{"compound": "CoGaRhSc", "space_group": "F-43m", "method": "r²SCAN", "nearest-neighbour bond length d(Co–Ga) [Å]": 2.64, "nearest-neighbour bond length d(Sc–Co) [Å]": 2.64, "nearest-neighbour bond length d(Sc–Rh) [Å]": 2.64}
{"compound": "Mn21Ru2C6", "space_group": "Fm-3m", "method": "r²SCAN", "nearest-neighbour bond length d(Mn–C) [Å]": 2.14, "NN Mn–Mn separation [Å]": 2.51, "nearest-neighbour bond length d(Mn–Ru) [Å]": 2.51}
{"compound": "Np2Rb3Se6Zr", "space_group": "C2/m", "method": "r²SCAN+rVV10", "nearest-neighbour bond length d(Zr–Se) [Å]": 2.76, "nearest-neighbour bond length d(Np–Se) [Å]": 2.92, "nearest-neighbour bond length d(Rb–Se) [Å]": 3.35}
{"compound": "Ag2CrO6P", "space_group": "C2/m", "method": "r²SCAN+U", "nearest-neighbour bond length d(P–O) [Å]": 1.53, "nearest-neighbour bond length d(Cr–O) [Å]": 1.59, "nearest-neighbour bond length d(Ag–O) [Å]": 2.21}
{"compound": "NbRhZn", "space_group": "Imm2", "method": "r²SCAN", "nearest-neighbour bond length d(Nb–Rh) [Å]": 2.68, "nearest-neighbour bond length d(Nb–Zn) [Å]": 2.70}
{"compound": "Mo4Na4O16Th", "space_group": "I41/a", "method": "r²SCAN", "nearest-neighbour bond length d(Mo–O) [Å]": 1.73, "nearest-neighbour bond length d(Na–O) [Å]": 2.34, "nearest-neighbour bond length d(Th–O) [Å]": 2.41}
{"compound": "NiCu", "space_group": "P-3m1", "method": "r²SCAN", "NN Ni–Ni separation [Å]": 2.43, "NN Cu–Cu separation [Å]": 2.49}
{"compound": "KLiPbO3", "space_group": "P21/m", "method": "r²SCAN", "nearest-neighbour bond length d(Li–O) [Å]": 1.90, "nearest-neighbour bond length d(Pb–O) [Å]": 2.11, "nearest-neighbour bond length d(K–O) [Å]": 2.78}